Relaxed structures from a DFT study of Cr on B's site in Al7BN8 (Cm)

They can include metastable forms and reference structures, such as a clean host or a free molecule. Learned potentials proposed many of the starting structures, and made any amorphous part.

A periodic cell (Al105B14CrN120, charge -2, atomic moments summing to 3.8 μB), relaxed in r2SCAN:
240
Lattice="9.7746 -9.1373 5.2844 -9.7746 -9.1373 -5.2844 4.8652 -9.1373 -10.5552" pbc="T T T"
N -1.689 -20.122 -13.319
N -1.689 -16.427 -13.319
Al -4.899 -16.702 -13.153
Al 0.035 -22.847 -13.121
Al 0.035 -13.703 -13.121
Cr -2.441 -18.275 -12.364
N 0.855 -21.344 -12.273
N 0.597 -18.275 -12.273
N -4.254 -15.21 -12.275
Al -2.404 -15.15 -12.266
N 0.855 -15.206 -12.273
N 2.992 -21.325 -10.668
N 2.992 -15.225 -10.668
N -1.921 -12.172 -10.666
Al -4.91 -15.234 -10.562
Al -0.026 -12.185 -10.554
N 3.117 -24.355 -10.538
Al 0.112 -21.315 -10.534
Al 4.879 -21.325 -10.544
Al -0.012 -18.274 -10.497
N 3.122 -18.275 -10.532
N -1.767 -15.221 -10.523
Al 0.113 -15.235 -10.534
Al 4.879 -15.224 -10.545
N 3.117 -12.194 -10.538
Al 4.867 -9.137 -10.535
N -1.814 -18.275 -10.241
N 5.47 -25.898 -9.643
Al 2.48 -22.867 -9.642
N 5.494 -22.821 -9.628
N 0.64 -19.797 -9.621
Al 2.498 -19.774 -9.64
N 5.485 -19.82 -9.627
N 0.64 -16.752 -9.621
Al 2.498 -16.776 -9.639
N -4.31 -16.719 -9.622
Al -2.417 -16.701 -9.582
N 5.484 -16.73 -9.627
N -4.285 -13.731 -9.639
Al -2.402 -13.731 -9.637
N 0.6 -13.679 -9.634
Al 2.48 -13.682 -9.642
N 5.494 -13.729 -9.628
N 0.589 -10.686 -9.643
Al 2.465 -10.708 -9.649
N 5.47 -10.651 -9.643
Al 4.938 -22.841 -7.852
Al 0.052 -19.817 -7.86
Al 0.051 -16.732 -7.86
Al -4.817 -13.693 -7.859
Al 0.055 -13.721 -7.856
Al 4.938 -13.708 -7.853
Al -4.816 -10.668 -7.859
Al 4.876 -10.71 -7.87
Al 0.091 -10.642 -7.851
N 3.021 -22.946 -7.804
N 7.894 -22.619 -7.765
N 7.913 -19.898 -7.793
Al 4.943 -19.781 -7.847
Al 9.825 -19.806 -7.845
N 3.03 -19.667 -7.791
N 3.031 -16.883 -7.791
Al 4.943 -16.769 -7.848
N 7.913 -16.652 -7.793
Al 9.825 -16.744 -7.845
N 7.894 -13.931 -7.765
N -1.856 -13.823 -7.792
N 3.021 -13.604 -7.804
N 2.966 -10.859 -7.815
N -6.734 -10.781 -7.818
N -1.836 -10.532 -7.797
N 2.967 -7.415 -7.815
N -1.869 -16.571 -7.734
N 0.645 -21.321 -6.982
Al 2.486 -21.314 -6.979
N 5.687 -21.305 -7.009
B 7.335 -21.31 -7.008
N 10.416 -21.319 -6.987
N 0.801 -18.275 -7.015
B 2.443 -18.275 -7.002
N 5.532 -18.275 -6.983
Al 7.372 -18.275 -6.97
N 10.582 -18.275 -7.003
N -4.078 -15.223 -7
B -2.433 -15.238 -6.976
N 0.646 -15.228 -6.982
Al 2.486 -15.236 -6.979
N 5.686 -15.244 -7.01
B 7.335 -15.239 -7.008
N 10.416 -15.231 -6.987
Al 7.37 -12.262 -6.983
B -7.309 -12.202 -7.002
N -4.227 -12.181 -6.999
Al -2.384 -12.178 -6.979
N 0.795 -12.196 -7.009
B 2.422 -12.179 -7.018
N 5.521 -12.203 -6.991
N -4.052 -9.136 -7.024
B -2.413 -9.137 -7.002
N 0.713 -9.137 -6.999
Al 2.605 -9.137 -6.976
N 5.178 -9.138 -7.024
N -6.795 -12.201 -5.481
N 2.969 -18.274 -5.399
N 12.734 -18.275 -5.379
N -1.917 -15.216 -5.365
N 7.853 -15.24 -5.382
N 2.961 -12.181 -5.397
N -1.855 -9.137 -5.421
N 2.961 -6.093 -5.397
N 3.129 -21.317 -5.255
Al 5.008 -21.319 -5.252
Al 0.118 -18.275 -5.255
Al 4.872 -18.275 -5.268
Al -0.017 -15.226 -5.267
N 3.129 -15.232 -5.255
Al 5.008 -15.23 -5.253
Al 9.748 -15.227 -5.27
Al -4.894 -12.162 -5.277
N -1.744 -12.192 -5.255
Al 0.125 -12.192 -5.253
Al 4.864 -12.178 -5.278
N -6.62 -9.137 -5.268
Al -4.736 -9.137 -5.258
Al 0.04 -9.137 -5.288
Al 0.124 -6.082 -5.254
N 8.008 -18.274 -5.246
Al 9.882 -18.274 -5.249
N 8.007 -12.191 -5.239
N 3.05 -9.137 -5.183
Al 4.93 -9.137 -5.226
N 0.604 -19.822 -4.355
Al 2.488 -19.828 -4.365
N 5.496 -19.771 -4.353
Al 7.379 -19.764 -4.351
Al -2.394 -16.781 -4.356
N 5.496 -16.778 -4.353
Al 7.379 -16.785 -4.351
N 0.605 -16.728 -4.355
Al 2.488 -16.721 -4.365
N 10.364 -16.726 -4.359
Al 12.24 -16.704 -4.365
Al -2.405 -13.66 -4.352
N 0.615 -13.734 -4.353
Al 2.494 -13.734 -4.373
N 5.489 -13.681 -4.355
Al 7.372 -13.681 -4.353
Al -7.274 -10.664 -4.403
N -4.197 -10.677 -4.397
Al -2.344 -10.68 -4.383
Al -7.275 -7.61 -4.403
N -4.198 -7.598 -4.397
Al -2.345 -7.594 -4.383
N 0.615 -4.54 -4.353
Al 2.494 -4.54 -4.372
N -4.292 -13.669 -4.347
N 10.374 -13.733 -4.349
N 5.464 -10.693 -4.338
Al 7.357 -10.711 -4.298
N 0.593 -10.648 -4.343
Al 2.469 -10.64 -4.341
N 0.593 -7.627 -4.343
Al 2.469 -7.634 -4.341
Al 0.075 -16.764 -2.572
Al 9.866 -16.769 -2.566
Al 4.958 -16.743 -2.575
Al 0.076 -13.693 -2.579
Al 4.958 -13.717 -2.575
Al 9.829 -13.691 -2.572
Al -4.76 -10.707 -2.622
Al 0.066 -10.671 -2.566
Al 4.946 -10.652 -2.563
Al -4.76 -7.568 -2.621
Al 0.066 -7.604 -2.566
Al 4.946 -7.621 -2.563
Al 0.076 -4.581 -2.579
N -1.845 -16.878 -2.513
N 7.938 -16.879 -2.512
N 3.041 -16.63 -2.533
N 3.04 -13.814 -2.537
N -1.834 -13.584 -2.52
N 7.917 -13.588 -2.509
N -1.843 -10.778 -2.516
N 3.031 -10.536 -2.498
N 3.031 -7.738 -2.498
N -1.842 -7.496 -2.516
N -1.834 -4.691 -2.52
N 3.04 -4.46 -2.537
N 7.906 -10.84 -2.45
N 0.661 -18.275 -1.706
Al 2.507 -18.274 -1.703
Al -2.384 -15.224 -1.705
N 0.819 -15.224 -1.745
B 2.465 -15.21 -1.718
N 5.548 -15.229 -1.715
Al 7.39 -15.233 -1.694
N 10.569 -15.215 -1.725
B 12.196 -15.232 -1.734
B -2.42 -12.199 -1.702
N 0.663 -12.184 -1.709
Al 2.503 -12.185 -1.694
N 5.696 -12.188 -1.716
B 7.341 -12.173 -1.691
Al -2.41 -9.137 -1.7
N 0.825 -9.137 -1.729
B 2.454 -9.137 -1.707
N 5.541 -9.137 -1.706
Al 7.384 -9.137 -1.701
B -2.42 -6.076 -1.702
N 0.663 -6.091 -1.709
Al 2.503 -6.089 -1.693
Al -2.384 -3.051 -1.705
N 0.819 -3.051 -1.745
N 2.979 -15.21 -0.196
N 7.857 -12.195 -0.081
N 2.985 -9.137 -0.11
Al 0.131 -15.221 0.016
Al 4.88 -15.249 0.008
N 8.03 -15.219 0.029
N 3.133 -12.185 0.036
Al 5.009 -12.191 0.037
Al 9.757 -12.187 0.017
Al 0.131 -9.138 0.025
Al 4.884 -9.137 0.01
N 8.014 -9.137 0.036
N 3.133 -6.09 0.036
Al 5.009 -6.084 0.037
Al 0.131 -3.054 0.016
Al 7.37 -13.751 0.932
Al 2.511 -13.69 0.927
N 5.482 -13.742 0.938
Al 2.501 -10.69 0.924
N 5.498 -10.637 0.931
Al 7.38 -10.63 0.928
Al 2.5 -7.585 0.923
N 5.498 -7.638 0.931
Al 2.511 -4.584 0.927
Al 9.849 -10.649 2.712
N 7.93 -10.534 2.772
B 7.347 -9.137 3.578

A periodic cell (Al105B14CrN120, atomic moments summing to 2.6 μB), relaxed in r2SCAN with forces of up to 0.11 eV/Å left:
240
Lattice="9.7746 -9.1373 5.2844 -9.7746 -9.1373 -5.2844 4.8652 -9.1373 -10.5552" pbc="T T T"
N -1.766 -20.005 -13.253
N -1.771 -16.58 -13.215
Al 0.046 -22.875 -13.13
Al -4.866 -16.717 -13.145
Al 0.046 -13.678 -13.129
N 0.826 -21.352 -12.277
Cr -2.266 -18.295 -12.321
N 0.522 -18.282 -12.275
N -4.249 -15.218 -12.272
N 0.825 -15.202 -12.276
Al -2.409 -15.133 -12.258
N 2.971 -21.327 -10.67
N 2.972 -15.224 -10.672
N -1.922 -12.172 -10.673
Al -4.91 -15.228 -10.556
Al 4.867 -15.23 -10.55
Al -0.024 -12.178 -10.552
N 3.117 -24.365 -10.531
Al 0.111 -21.326 -10.528
Al 4.866 -21.322 -10.549
Al 0.017 -18.271 -10.471
N 3.09 -18.276 -10.539
N -1.768 -15.22 -10.527
Al 0.111 -15.221 -10.526
N 3.115 -12.186 -10.532
Al 4.865 -9.139 -10.547
N -1.851 -18.258 -10.384
N 5.483 -25.907 -9.634
Al 2.476 -22.878 -9.64
N 5.485 -22.818 -9.629
N 0.621 -19.795 -9.616
Al 2.493 -19.777 -9.633
N 5.471 -19.819 -9.631
N 0.625 -16.751 -9.615
Al 2.495 -16.773 -9.633
N -4.296 -16.721 -9.625
Al -2.414 -16.678 -9.572
N 5.471 -16.733 -9.631
N -4.283 -13.73 -9.639
Al -2.403 -13.724 -9.635
N 0.596 -13.674 -9.63
Al 2.476 -13.673 -9.639
N 5.485 -13.734 -9.631
N 0.594 -10.683 -9.634
Al 2.47 -10.696 -9.646
N 5.481 -10.648 -9.639
Al 4.936 -22.844 -7.852
Al -4.822 -13.699 -7.862
Al 0.06 -13.716 -7.851
Al 4.935 -13.709 -7.853
Al -4.819 -10.672 -7.861
Al 4.907 -10.702 -7.865
Al 0.063 -10.647 -7.854
N 3.021 -22.965 -7.798
N 7.905 -22.646 -7.785
N 7.907 -19.907 -7.795
Al 0.064 -19.817 -7.84
Al 4.941 -19.783 -7.849
Al 9.824 -19.804 -7.848
N 3.027 -19.671 -7.791
N 3.028 -16.879 -7.79
Al 4.942 -16.769 -7.848
Al 0.064 -16.73 -7.84
Al 9.824 -16.748 -7.848
N 7.907 -16.648 -7.795
N 7.905 -13.916 -7.786
N -1.855 -13.827 -7.792
N 3.021 -13.587 -7.798
N -6.736 -10.787 -7.806
N 3.001 -10.802 -7.801
N -1.854 -10.533 -7.797
N 3.002 -7.475 -7.801
N -1.857 -16.594 -7.75
N 0.65 -21.327 -6.982
Al 2.49 -21.321 -6.975
N 5.691 -21.311 -7.009
B 7.329 -21.299 -7
N 10.417 -21.312 -6.982
N 0.808 -18.274 -7.01
B 2.442 -18.274 -6.991
N 5.529 -18.276 -6.984
Al 7.368 -18.277 -6.971
N 10.579 -18.276 -7.004
B 7.329 -15.255 -7.002
N -4.075 -15.227 -7.006
B -2.437 -15.229 -6.975
N 0.651 -15.222 -6.98
Al 2.49 -15.23 -6.973
N 5.69 -15.241 -7.009
N 10.418 -15.241 -6.982
Al 7.366 -12.293 -6.985
B -7.318 -12.207 -7.015
N -4.23 -12.187 -7.004
Al -2.39 -12.181 -6.981
N 0.805 -12.183 -7.01
B 2.432 -12.183 -6.998
N 5.526 -12.199 -6.989
N -4.068 -9.137 -7.02
B -2.434 -9.137 -7.001
N 0.654 -9.138 -6.992
Al 2.497 -9.139 -6.977
N 5.516 -9.143 -7.017
N -6.79 -12.22 -5.46
N 2.969 -18.274 -5.395
N 12.738 -18.276 -5.385
N -1.915 -15.222 -5.378
N 7.852 -15.238 -5.389
N 2.965 -12.18 -5.397
N -1.897 -9.136 -5.407
N 2.964 -6.096 -5.399
N 3.129 -21.321 -5.252
Al 5.006 -21.318 -5.251
Al 4.869 -18.274 -5.27
Al -0.014 -15.227 -5.266
Al 5.007 -15.231 -5.251
Al 9.75 -15.234 -5.268
Al -4.89 -12.19 -5.292
N -1.752 -12.189 -5.255
Al 0.121 -12.187 -5.253
Al 4.866 -12.183 -5.272
N 8.005 -12.184 -5.251
Al -4.752 -9.138 -5.263
Al -0.003 -9.138 -5.277
Al 0.12 -6.089 -5.255
Al 0.12 -18.275 -5.249
N 8.008 -18.274 -5.247
Al 9.883 -18.274 -5.248
N 3.13 -15.228 -5.25
N -6.638 -9.14 -5.244
N 3.095 -9.138 -5.236
Al 4.968 -9.135 -5.23
N 0.607 -19.824 -4.354
Al 2.488 -19.831 -4.363
N 5.49 -19.77 -4.353
Al 7.371 -19.762 -4.356
Al -2.395 -16.784 -4.357
N 5.49 -16.779 -4.352
Al 7.37 -16.786 -4.356
N 0.607 -16.726 -4.352
Al 2.489 -16.719 -4.361
Al 12.246 -16.719 -4.361
N -4.285 -13.68 -4.353
Al -2.399 -13.67 -4.357
N 0.609 -13.73 -4.352
Al 2.488 -13.735 -4.367
N 5.492 -13.68 -4.353
Al 7.373 -13.683 -4.354
Al -7.28 -10.697 -4.442
N -4.239 -10.689 -4.394
Al -2.372 -10.689 -4.382
Al 2.474 -10.632 -4.355
Al -7.277 -7.592 -4.426
N -4.245 -7.587 -4.387
Al -2.375 -7.586 -4.381
Al 2.474 -7.643 -4.355
N 0.607 -4.545 -4.355
Al 2.486 -4.54 -4.37
N 10.369 -16.728 -4.35
N 10.369 -13.737 -4.347
N 5.482 -10.688 -4.343
Al 7.363 -10.721 -4.292
N 0.593 -10.638 -4.348
N 0.592 -7.637 -4.348
Al 0.074 -16.764 -2.573
Al 9.838 -16.766 -2.57
Al 4.956 -16.739 -2.576
Al 0.072 -13.694 -2.577
Al 4.954 -13.713 -2.576
Al 9.834 -13.696 -2.567
Al -4.759 -10.733 -2.625
Al 0.054 -10.669 -2.571
Al 4.944 -10.649 -2.564
Al -4.759 -7.552 -2.615
Al 0.053 -7.609 -2.571
Al 4.942 -7.624 -2.563
Al 0.071 -4.584 -2.579
N -1.844 -16.879 -2.515
N 7.921 -16.878 -2.513
N 3.038 -16.625 -2.518
N 3.035 -13.82 -2.528
N -1.843 -13.582 -2.516
N 7.919 -13.582 -2.51
N -1.872 -10.778 -2.516
N 7.919 -10.81 -2.471
N 3.028 -10.533 -2.514
N 3.027 -7.745 -2.513
N -1.874 -7.501 -2.515
N -1.844 -4.695 -2.517
N 3.034 -4.458 -2.534
N 0.664 -18.276 -1.709
Al 2.505 -18.275 -1.701
Al -2.383 -15.233 -1.701
N 0.821 -15.224 -1.736
B 2.456 -15.212 -1.725
N 5.545 -15.225 -1.718
Al 7.384 -15.229 -1.698
N 10.579 -15.229 -1.727
B 12.207 -15.23 -1.714
B -2.427 -12.205 -1.706
N 0.652 -12.179 -1.713
Al 2.494 -12.18 -1.701
N 5.7 -12.184 -1.722
B 7.336 -12.183 -1.693
Al -2.439 -9.141 -1.702
N 0.808 -9.139 -1.731
B 2.443 -9.138 -1.713
N 5.539 -9.137 -1.706
Al 7.382 -9.135 -1.685
B -2.428 -6.073 -1.706
N 0.651 -6.098 -1.714
Al 2.493 -6.097 -1.702
N 0.819 -3.054 -1.74
Al -2.384 -3.044 -1.702
N 2.986 -15.2 -0.159
N 7.859 -12.189 -0.097
N 2.976 -9.139 -0.119
Al 0.126 -15.223 0.021
Al 4.886 -15.224 -0.005
N 8.021 -15.223 0.029
N 3.132 -12.174 0.025
Al 5.009 -12.181 0.032
Al 9.759 -12.186 0.016
Al 0.113 -9.139 0.021
Al 4.877 -9.138 0.011
N 8.017 -9.137 0.04
N 3.131 -6.105 0.023
Al 5.009 -6.095 0.032
Al 0.123 -3.057 0.016
Al 2.501 -13.662 0.917
N 5.491 -13.733 0.933
Al 7.376 -13.741 0.926
Al 2.491 -10.686 0.917
N 5.497 -10.634 0.93
Al 7.379 -10.628 0.927
Al 2.491 -7.591 0.917
N 5.497 -7.642 0.93
Al 2.501 -4.616 0.913
Al 9.848 -10.65 2.71
N 7.93 -10.534 2.769
B 7.345 -9.138 3.57

A periodic cell (Al105B14CrN120, charge +2, atomic moments summing to 0.9 μB), relaxed in r2SCAN:
240
Lattice="9.7746 -9.1373 5.2844 -9.7746 -9.1373 -5.2844 4.8652 -9.1373 -10.5552" pbc="T T T"
N -1.796 -19.79 -13.162
N -1.796 -16.759 -13.162
Al -4.881 -16.679 -13.168
Al 0.066 -22.879 -13.14
Al 0.065 -13.671 -13.139
N 0.816 -21.348 -12.278
Cr -2.333 -18.275 -12.28
N 0.599 -18.275 -12.264
N -4.23 -15.226 -12.275
N 0.816 -15.201 -12.278
Al -2.402 -15.127 -12.247
N 2.968 -21.328 -10.671
N 2.968 -15.221 -10.671
N -1.916 -12.178 -10.682
Al 4.868 -21.322 -10.55
Al -4.909 -15.223 -10.555
Al -0.017 -12.174 -10.554
N 3.122 -24.371 -10.528
Al 0.129 -21.338 -10.522
N -1.885 -18.275 -10.523
Al 0.081 -18.275 -10.496
N 3.104 -18.274 -10.527
N -1.756 -15.227 -10.535
Al 0.129 -15.211 -10.522
Al 4.868 -15.228 -10.55
N 3.122 -12.178 -10.528
Al 2.465 -10.689 -9.651
N 5.489 -25.913 -9.631
Al 2.482 -22.883 -9.636
N 5.489 -22.821 -9.63
N 0.611 -19.791 -9.618
Al 2.504 -19.778 -9.627
N 5.477 -19.823 -9.631
N 0.611 -16.759 -9.618
Al 2.503 -16.771 -9.627
N -4.274 -16.727 -9.634
N 5.477 -16.727 -9.631
Al -2.407 -16.647 -9.558
N -4.274 -13.737 -9.642
Al -2.394 -13.717 -9.635
N 0.601 -13.669 -9.627
Al 2.482 -13.665 -9.636
N 5.489 -13.729 -9.63
N 0.595 -10.681 -9.632
N 5.489 -10.636 -9.631
Al 4.944 -22.838 -7.856
Al 9.83 -19.803 -7.851
Al 9.831 -16.748 -7.851
Al -4.818 -13.696 -7.863
Al 4.944 -13.712 -7.856
Al -4.814 -10.674 -7.866
Al 4.893 -10.734 -7.883
Al 0.058 -10.648 -7.855
N 3.032 -22.974 -7.793
N 7.922 -22.687 -7.805
N 7.911 -19.918 -7.797
Al 0.078 -19.815 -7.83
Al 4.949 -19.783 -7.849
N 3.032 -19.675 -7.789
N 3.032 -16.875 -7.789
Al 4.949 -16.767 -7.849
Al 0.079 -16.736 -7.83
N -1.842 -16.619 -7.765
N 7.912 -16.632 -7.797
N 7.923 -13.863 -7.805
N -1.85 -13.833 -7.796
Al 0.067 -13.714 -7.848
N 3.033 -13.576 -7.793
N -6.733 -10.79 -7.805
N 3.015 -10.786 -7.8
N -1.855 -10.534 -7.801
N 3.015 -7.489 -7.8
N 0.657 -21.329 -6.982
Al 2.496 -21.324 -6.971
N 5.702 -21.317 -7.01
B 7.33 -21.294 -6.994
N 10.422 -21.31 -6.983
N 0.819 -18.275 -7.006
B 2.451 -18.275 -6.986
N 5.536 -18.275 -6.988
Al 7.374 -18.275 -6.976
N 10.583 -18.275 -7.005
B 7.33 -15.256 -6.994
N -4.065 -15.228 -7.015
B -2.434 -15.219 -6.975
N 0.658 -15.221 -6.983
Al 2.497 -15.226 -6.971
N 5.702 -15.233 -7.009
N 10.422 -15.24 -6.983
Al 7.373 -12.286 -6.963
B -7.317 -12.195 -7.021
N -4.228 -12.186 -7.003
Al -2.388 -12.182 -6.985
N 0.814 -12.18 -7.008
B 2.435 -12.189 -6.99
N 5.544 -12.187 -6.991
N -4.068 -9.137 -7.024
B -2.437 -9.137 -7.007
N 0.647 -9.137 -6.99
Al 2.478 -9.138 -6.981
N 5.622 -9.138 -7.008
N 2.976 -18.275 -5.394
N 12.739 -18.275 -5.386
N -1.908 -15.227 -5.39
N 7.859 -15.234 -5.397
N -6.782 -12.206 -5.425
N 2.973 -12.176 -5.397
N -1.91 -9.137 -5.406
N 2.973 -6.098 -5.397
N 3.136 -21.326 -5.25
Al 5.01 -21.319 -5.251
Al 4.875 -18.274 -5.274
N 8.012 -18.275 -5.253
Al 9.884 -18.274 -5.252
Al 14.629 -18.275 -5.274
Al -0.007 -15.227 -5.268
Al 5.011 -15.23 -5.251
Al 9.757 -15.238 -5.27
Al -4.88 -12.197 -5.292
N -1.752 -12.189 -5.259
Al 0.121 -12.187 -5.254
Al 4.866 -12.189 -5.27
N 8.018 -12.185 -5.251
N -6.631 -9.137 -5.262
Al -4.744 -9.138 -5.272
Al -0.014 -9.137 -5.277
Al 0.121 -6.088 -5.254
Al 0.129 -18.275 -5.245
N 3.136 -15.223 -5.25
N 3.107 -9.137 -5.248
Al 4.95 -9.137 -5.183
Al -7.286 -10.665 -4.467
Al -7.286 -7.609 -4.467
N 0.614 -19.825 -4.353
Al 2.495 -19.832 -4.367
N 5.495 -19.772 -4.356
Al 7.373 -19.76 -4.361
Al -2.391 -16.785 -4.358
N 5.495 -16.777 -4.356
Al 7.374 -16.789 -4.361
N 0.614 -16.725 -4.353
Al 2.495 -16.717 -4.367
Al 12.24 -16.722 -4.367
N -4.271 -13.683 -4.359
Al -2.388 -13.675 -4.362
N 0.611 -13.729 -4.353
Al 2.489 -13.737 -4.365
N 5.501 -13.675 -4.357
Al 7.38 -13.695 -4.351
N -4.261 -10.689 -4.377
Al -2.373 -10.693 -4.384
N 0.594 -10.635 -4.352
Al 2.468 -10.634 -4.357
N -4.261 -7.586 -4.377
Al -2.373 -7.581 -4.384
N 0.594 -7.64 -4.352
Al 2.468 -7.64 -4.357
N 0.611 -4.546 -4.353
Al 2.489 -4.537 -4.364
N 10.369 -16.731 -4.347
N 10.375 -13.743 -4.343
Al 7.368 -10.765 -4.274
N 5.501 -10.685 -4.349
Al 0.076 -16.764 -2.578
Al 9.833 -16.765 -2.57
Al 4.96 -16.737 -2.582
Al 0.075 -13.694 -2.578
Al 4.957 -13.715 -2.578
Al 9.841 -13.699 -2.563
Al -4.697 -10.698 -2.598
Al 0.063 -10.671 -2.573
Al 4.946 -10.651 -2.557
Al -4.696 -7.577 -2.598
Al 0.063 -7.603 -2.573
Al 4.946 -7.622 -2.557
Al 0.075 -4.581 -2.578
N -1.84 -16.879 -2.516
N 7.92 -16.877 -2.516
N 3.042 -16.621 -2.52
N 3.039 -13.824 -2.525
N -1.842 -13.582 -2.515
N 7.924 -13.579 -2.512
N -1.868 -10.785 -2.519
N 7.933 -10.793 -2.481
N 3.034 -10.533 -2.523
N 3.034 -7.742 -2.523
N -1.868 -7.489 -2.519
N -1.842 -4.692 -2.515
N 3.039 -4.45 -2.525
N 0.668 -18.275 -1.707
Al 2.507 -18.274 -1.723
Al -2.379 -15.235 -1.701
N 0.828 -15.228 -1.736
B 2.457 -15.216 -1.736
N 5.547 -15.225 -1.719
Al 7.386 -15.23 -1.7
N 10.589 -15.233 -1.724
B 12.21 -15.224 -1.705
B -2.417 -12.206 -1.708
N 0.656 -12.181 -1.712
Al 2.497 -12.18 -1.704
N 5.709 -12.183 -1.73
B 7.34 -12.193 -1.691
Al -2.379 -9.137 -1.698
N 0.813 -9.137 -1.734
B 2.447 -9.137 -1.715
N 5.545 -9.137 -1.711
Al 7.386 -9.137 -1.675
B -2.417 -6.069 -1.708
N 0.656 -6.094 -1.712
Al 2.497 -6.094 -1.703
Al -2.379 -3.039 -1.701
N 0.828 -3.047 -1.736
N 2.992 -15.206 -0.141
N 7.866 -12.185 -0.105
N 2.979 -9.137 -0.123
Al 0.126 -15.219 0.014
Al 4.894 -15.216 -0.007
N 8.022 -15.222 0.026
N 3.14 -12.173 0.019
Al 5.017 -12.178 0.028
Al 9.767 -12.185 0.017
Al 0.129 -9.137 0.026
Al 4.881 -9.138 0.01
N 8.026 -9.137 0.041
N 3.14 -6.102 0.019
Al 5.017 -6.097 0.028
Al 0.127 -3.055 0.014
Al 2.503 -13.658 0.904
N 5.503 -13.729 0.926
Al 7.386 -13.737 0.923
Al 2.497 -10.687 0.914
N 5.502 -10.633 0.927
Al 7.384 -10.627 0.927
Al 2.496 -7.588 0.914
N 5.502 -7.642 0.926
Al 2.503 -4.617 0.904
Al 9.851 -10.648 2.706
N 7.935 -10.533 2.769
B 7.346 -9.137 3.564

A periodic cell (Al42B5CrN48, charge +3), relaxed in HSE06:
96
Lattice="9.7657 0 0.0055 4.8829 -9.1373 0.0027 -0.0177 0 -10.5579" pbc="T T T"
Al 4.998 -6.074 -10.552
N 12.895 -6.095 -10.533
Al 9.88 -3.064 -10.549
N 8.012 -3.043 -10.536
N 3.123 0 -10.534
Al 5.006 0 -10.546
Al 7.342 -7.616 -9.763
Al 2.46 -1.522 -9.765
Al 12.243 -7.585 -9.681
Al 2.48 -4.618 -9.654
Al 7.362 -4.521 -9.651
Al 7.359 -1.553 -9.684
N 5.484 -7.638 -9.636
N 10.358 -7.585 -9.644
N 10.367 -4.595 -9.626
N 5.484 -4.543 -9.629
N 5.475 -1.552 -9.647
N 10.367 -1.5 -9.633
Al 9.969 -7.589 -7.865
Al 4.87 -7.514 -7.912
Al 4.946 -4.577 -7.865
Al 9.829 -4.561 -7.861
Al 9.753 -1.624 -7.91
Al 5.086 -1.548 -7.868
N 7.935 -7.686 -7.826
N 12.758 -7.488 -7.801
N 3.032 -4.73 -7.797
N 7.915 -4.409 -7.794
N 7.875 -1.649 -7.805
N 3.053 -1.453 -7.829
N 5.538 -6.098 -6.994
N 10.591 -6.07 -6.995
B 12.217 -6.084 -6.978
N 5.708 -3.066 -6.999
B 7.334 -3.053 -6.98
N 10.421 -3.039 -6.991
N 0.789 -0.001 -7.019
Cr 2.516 -0.001 -7.012
N 5.516 0 -6.988
Al 7.382 -0.001 -6.978
Al 7.357 -5.976 -6.942
Al 2.475 -3.161 -6.945
N 12.74 -6.096 -5.406
N 7.856 -3.042 -5.409
Al 4.867 -6.087 -5.27
N 8.018 -6.089 -5.251
Al 9.75 -3.05 -5.267
N 3.135 -3.048 -5.253
N 2.997 -0.001 -5.341
Al 9.9 -6.08 -5.24
Al 5.017 -3.058 -5.243
Al 0.064 -0.001 -5.157
Al 4.99 0 -5.233
N 7.989 0 -5.248
N 5.501 -7.591 -4.351
N 5.497 -4.603 -4.356
N 10.38 -4.534 -4.353
N 10.374 -7.627 -4.343
Al 12.258 -7.632 -4.342
Al 7.358 -7.489 -4.271
Al 2.495 -4.554 -4.35
Al 7.377 -4.583 -4.347
Al 2.475 -1.649 -4.273
N 5.491 -1.51 -4.346
Al 7.375 -1.506 -4.345
N 10.383 -1.547 -4.348
Al 4.948 -7.621 -2.554
Al 9.852 -7.599 -2.554
Al 4.96 -4.557 -2.574
Al 9.843 -4.581 -2.571
Al 4.968 -1.539 -2.557
Al 9.831 -1.517 -2.551
N 12.803 -7.747 -2.514
N 7.931 -7.477 -2.49
N 7.922 -4.703 -2.516
N 3.04 -4.435 -2.519
N 3.047 -1.662 -2.492
N 7.921 -1.392 -2.516
N 5.721 -6.089 -1.738
B 7.341 -6.064 -1.717
N 10.438 -6.086 -1.71
Al 12.273 -6.088 -1.7
B 2.458 -3.074 -1.72
N 5.554 -3.051 -1.713
Al 7.389 -3.05 -1.702
N 10.603 -3.048 -1.735
N 0.668 0 -1.714
Al 2.505 0 -1.714
N 5.716 0.001 -1.737
B 7.339 -0.001 -1.728
N 7.867 -6.067 -0.133
N 2.984 -3.071 -0.135
N 7.86 -0.001 -0.131
Al 9.768 -6.077 -0.007
Al 4.884 -3.061 -0.01
Al 9.751 0 -0.006
